Simulation summary

PdTe2 (space group P-3m1) was studied in rev-vdW-DF2 (remark: doubtful), where its ⟨vF⟩ equals 6.021 10⁵ m/s.

Within PBE, GaAlNAs (space group P3m1) is found to have a density of states within about 0.4 eV of the Fermi energy of 0.136 states/eV per atom.

A (100) slab of orthorhombic WMoSi4 (space group Cmmm, no. 65) (4.5-Å-thick slab) was studied in LDA, where its average nearest-neighbour interatomic distance equals 2.505 Å, its height difference between the highest and lowest nuclei in the film equals 2.418 Å and its shortest interatomic distance d_min equals 2.504 Å.

A (110) slab of inverse Heusler Mn2CoAl (space group F-43m, no. 216) (6.0-Å-thick slab) was studied in MACE-MPA-0 (machine-learned potential), where its surface formation energy equals 2.03 J/m^2.